DFT results

When a (10-10)-oriented film of Y3PtIn3Sn2 (about 13 Å thick (on the ordered crystal's own axes), with Si for the outermost Sn) is calculated with HSE06, the electronic density of states near the Fermi level (within about 0.2 eV) is 0.278 states/eV per atom. When the (0001) Pd3In surface [P63/mmc, hexagonal] (9.1 Å film) is calculated with r2SCAN+SOC (remark: doubtful), the electronic density of states near the Fermi level (within about 0.2 eV) is 0.851 states/eV per atom. When PdGeSe4 [P2/m, monoclinic] is calculated with LDA, the electronic density of states near the Fermi level (within about 0.2 eV) is 0.313 states/eV per atom. When the (110) CoNiAs surface [F-43m, cubic] (7.6 Å film) is calculated with r2SCAN+rVV10, the electronic density of states near the Fermi level (within about 0.2 eV) is 0.841 states/eV per atom.